We ran PBEsol on F$_6$KPt (R$\bar{3}$m, rhombohedral) and found that its density of states within about 0.4 eV of the Fermi level is 0.918 states/eV per atom.

When the neutral point defect Y$_{\mathrm{Pd}}$ (13-fold site) in B$_2$CaPd$_8$Y (P$\bar{3}$1m, trigonal) (36-atom cell, from the pure elements) is calculated with OFR2 (remark: doubtful: it includes the strain energy of another functional's geometry), the defect formation energy is 0.74 eV.

When Nb4MoGe3 (C2/c) is calculated with HSE12s, the density of states within about 0.4 eV of the Fermi level is 0.475 states/eV per atom.

We ran r2SCAN on AlAs$_3$BGa (Pm, monoclinic) and found that its calculated widest gap near the Fermi level is 0.841 eV and its calculated gap between filled and empty levels is 0.841 eV.

When a sheet of SnP2O6F2 (P-3) (2 layers) is calculated with r2SCAN+D3(BJ), the calculated band gap is 5.53 eV.

When IrMn$_3$RhSe$_8$ (Cm, monoclinic) is calculated with HSE06 (remark: not the ground state), the largest spin moment on one atom is 4.625 μB and the energy of mixing from Mn3Rh2Se8 and Mn3Ir2Se8 in the C2/m structure is 0.212 meV/atom.

When a neutral La-on-K antisite (site 1 of 2) in RbK2LaI6 (R3) (30-atom cell) is calculated with rev-vdW-DF2, the calculated widest gap near the Fermi level is 3.058 eV and the calculated gap between filled and empty levels is 0.215 eV.

We ran HSE06 on AlGa$_5$Y (P4/mmm, tetragonal) and found that its energy of formation is -0.26 eV per atom.

We ran r2SCAN+D3(BJ) on a sheet of WMoTe4 (Pmn21) (1 layer) and found that its density of states within about 0.2 eV of the Fermi level is 0.133 states/eV per atom.

When the CoGe$_2$Y (100) surface (Cmcm, orthorhombic) (8.2 Å film) is calculated with r2SCAN, the surface energy is 1.44 J/m².

We ran r2SCAN on a neutral Si vacancy in SrAg2Si2 (I4/mmm) (25-atom cell, from the pure elements) and found that its defect formation energy is 1.41 eV.

We ran r2SCAN+rVV10 on MgTiPd (P4/nmm) (remark: doubtful) and found that its density of states within about 0.4 eV of the Fermi level is 0.486 states/eV per atom.

We ran PBEsol+DMFT on TcCaSrBaO6 (I-4) and found that its largest lasting moment of a d shell in the paramagnet is 0.724 μB, its largest instantaneous moment of a d shell is 1.753 μB and its mass enhancement of the quasiparticles is 1.635.

When Ge$_2$RuSc$_6$ (P$\bar{6}$2m, hexagonal) is calculated with PET-MAD-S 1.6 (machine-learned potential), the energy of formation is -0.69 eV per atom.

When a neutral H interstitial in Cs2ThBr5I (I4mm) (36-atom cell, from the pure elements) is calculated with HSE06, the defect formation energy is 2.34 eV.

We ran HSE06 on the Co$_8$Cu (001) surface (I4/mmm, tetragonal) (5.2 Å film) (remark: doubtful: the k-mesh, or the interpolation on it, may be too coarse) and found that its work function is 4.21 eV.